When SrTa2V2O11 (strontium tantalum vanadium oxide) (Cm, monoclinic) is calculated with r²SCAN, the strontium electric field gradient (Vzz) is -6.20 ×10²¹ V/m², the Sr quadrupolar asymmetry parameter ηQ is 0.69, the unsigned quadrupole coupling constant (QCC) of Sr is 45.7 MHz and the highest nuclear quadrupole resonance frequency of strontium is 7.31 MHz.
We ran r2SCAN+U on Sr6MnO8 (Fm-3m) and found that its minimum Mn–O interatomic distance is 2.01 Å and its minimum Sr–O interatomic distance is 2.50 Å.
We ran r2SCAN shifted to the HSE06 gap on Eu2H3Br (P-3m1) and found that its calculated absorption onset energy minus bandgap is 0.31 eV, its direct absorption onset at α = 10 μm⁻¹ is 2.23 eV, its direct absorption coefficient at 589 nm is 7.8 per μm and its theoretical maximum power conversion efficiency of a 0.5 μm thick solar cell from direct absorption is 22.2 %.
When CrCoGe (chromium cobalt germanide) (P6_3/mmc, hexagonal) is calculated with r²SCAN (remark: metallic, and in good metals electrons carry most of the heat), the Wiedemann–Franz estimate of the electron thermal conductivity in PBEsol at 300 K is 15 W m-1 K-1, the K/G is 2.55, the longitudinal speed of sound is 5.55 km/s, the shear wave velocity is 2.81 km/s, the average acoustic velocity is 3.15 km/s, the θD is 405 K and the minimal lattice thermal conductivity (k_min) is 1.2 W m-1 K-1.
When Li2AlO(BO3) (P21/c) is calculated with r²SCAN, the me* (DOS) is 0.57 m0, the effective density of states at the conduction band edge at 300 K is 1.1e+19 cm⁻³, the spacing of the two lowest CBs is 1.34 eV, the effective mass of holes is 7.8 m0, the hole DOS effective mass is 17 m0 and the valence-band effective DOS at 300 K is 1.7e+21 cm⁻³.
We ran r²SCAN on La6NiAg2 intermetallic (P2_1/c, monoclinic) and found that its formation energy is -0.14 eV atom⁻¹.
We ran r²SCAN on BaPtGe2 (barium platinum germanide) (Cmcm, orthorhombic) and found that its real relative permittivity (n² − k²) at 633 nm is 2.5 and its ε″(633 nm) is 12.
We ran r2SCAN+U on Ce7O12 (cerium oxide) (R-3, rhombohedral) and found that its bulk modulus B is 146 GPa.
When Ag2PbCl4 (silver lead chloride) (C2/m, monoclinic) is calculated with HSE, the calculated lowest direct bandgap is 4.05 eV, the calculated Eg (with SOC) is 3.60 eV and the calculated minimum direct band gap with spin-orbit coupling is 3.76 eV.
We ran r2SCAN+rVV10 on 1T-ZrTe2 (P-3m1) and found that its modulus of elasticity in shear is 20.5 GPa, its elastic modulus (E) is 49.2 GPa, its Poisson's coefficient ν is 0.20, its ρ_calc is 6.20 g cm⁻³, its K is 25.6 GPa and its universal elastic anisotropy index is 1.1. Experimentally, it has a density of 6.38 g/cm³.
We ran r2SCAN+rVV10 on C16H14O2 (P2_1, monoclinic) and found that its K/G is 2.31, its longitudinal speed of sound is 3.71 km/s, its shear wave velocity is 1.94 km/s, its average acoustic velocity is 2.17 km/s, its θD is 309 K and its minimal lattice thermal conductivity (k_min) is 0.97 W m-1 K-1.
We ran r²SCAN on the 99Ru Mössbauer spectrum of Y4Ru3Rh (P4/mmm) and found that its mean isomer shift δ with respect to metallic ruthenium is -0.21 mm/s.
When Sc2NbCo5B2 (scandium niobium cobalt boride) (P4/mbm, tetragonal) is calculated with r²SCAN, the spontaneous magnetization is 0.21 T and the spin polarisation at the Fermi level is 70 %.
When Ca3Mg2Zn2 intermetallic (C2/m, monoclinic) is calculated with r²SCAN, the (ρλ)_max (worst transport axis) is 18.1 ×10⁻¹⁶ Ω m².
When AuSb2S2 (P2_1/m, monoclinic) is calculated with r2SCAN+rVV10, the reflectance (λ = 450 nm) is 39 %, the reflectance (λ = 550 nm) is 39 %, the reflectance (λ = 633 nm) is 40 % and the reflectance (λ = 650 nm) is 41 %.
When Sr2Ni12P7 (strontium nickel phosphide) (P-6, hexagonal) is calculated with r²SCAN, the nickel 3d occupation number per atom is 8.9, the occupied Ni 3d band center relative to the Fermi level is -2.34 eV, the phosphorus 3p occupation number per atom is 4.0 and the occupied P 3p band center relative to the Fermi level is -5.02 eV.
When Hf5TiFe6 intermetallic (Immm, orthorhombic) is calculated with r²SCAN, the hafnium 5d occupation number per atom is 3.2, the occupied Hf 5d band center relative to the Fermi level is -2.41 eV, the titanium 3d occupation number per atom is 2.8, the occupied Ti 3d band center relative to the Fermi level is -1.96 eV, the iron 3d occupation number per atom is 7.0 and the occupied Fe 3d band center relative to the Fermi level is -1.63 eV.
When SrMgGaGe2 (I-4m2) is calculated with r²SCAN, the strontium electric field gradient (Vzz) is 3.01 ×10²¹ V/m², the Sr quadrupolar asymmetry parameter ηQ is 0.00, the unsigned quadrupole coupling constant (QCC) of Sr is 22.2 MHz, the highest nuclear quadrupole resonance frequency of strontium is 3.71 MHz, the magnesium electric field gradient (Vzz) is -0.47 ×10²¹ V/m² and the Mg quadrupolar asymmetry parameter ηQ is 0.00.
We ran r²SCAN on IrPd2Al2 intermetallic (Cmmm, orthorhombic) and found that its CIE 1976 lightness is 76, its colour parameter a* is 0.00, its b* value is 4 and its C* (CIELAB color) is 4.
We ran r²SCAN on HfZr5In2 intermetallic (Pbam, orthorhombic) and found that its hafnium 5d occupation number per atom is 3.0, its occupied Hf 5d band center relative to the Fermi level is -1.49 eV, its zirconium 4d occupation number per atom is 3.1, its occupied Zr 4d band center relative to the Fermi level is -1.43 eV, its indium 5s occupation number per atom is 1.1 and its occupied In 5s band center relative to the Fermi level is -6.33 eV.
We ran r²SCAN on Hf3Co2Pd intermetallic (P4/mmm, tetragonal) and found that its intraband plasma frequency is 3.83 eV, its RMS Fermi velocity is 3.92 ×10⁵ m/s, its electrical resistivity times electron MFP is 14.4 ×10⁻¹⁶ Ω m², its minimum plasma energy ħω_p is 2.00 eV, its maximum Drude plasma frequency is 4.47 eV and its ρλ along the most favorable axis is 10.9 ×10⁻¹⁶ Ω m².
When hcp Pd (P63/mmc) is calculated with r²SCAN, the intraband plasma frequency is 6.60 eV, the RMS Fermi velocity is 4.25 ×10⁵ m/s, the electrical resistivity times electron MFP is 6.07 ×10⁻¹⁶ Ω m², the minimum plasma energy ħω_p is 6.53 eV, the maximum Drude plasma frequency is 6.73 eV and the ρλ along the most favorable axis is 5.96 ×10⁻¹⁶ Ω m². As measured, Pd (Fm-3m) has a plasma energy of 5.5 eV.
We ran r2SCAN+U on Na3Li3Cr2F12 (sodium lithium chromium fluoride) (Ia-3d, cubic) and found that its formation energy is -3.13 eV atom⁻¹.
When HgZn2NpO6 (mercury zinc neptunium oxide) (P-1, triclinic) is calculated with r²SCAN, the average electron effective mass is 4.10 m0.